At the r2SCAN meta-GGA level, Ag2AlCu in C2/c (remark: doubtful) shows an E − E(Cm order, 100% unlike pairs) of 6.704 meV atom⁻¹.